Computed values

We ran DFT-LDA on SrAgSCl (P4/nmm) (remark: doubtful) and found that its mean high-frequency relative permittivity is 6.054 and its long-wavelength index of refraction (isotropic average) is 2.461.
When triclinic In₂YCsI₄Br₂ (P1) (under uniaxial strain of +2% in the [001] direction, other dimensions fixed) is calculated with r²SCAN (remark: doubtful: this method may have relaxed the cell to another structure than the given one), the mean high-frequency relative permittivity is 3.771.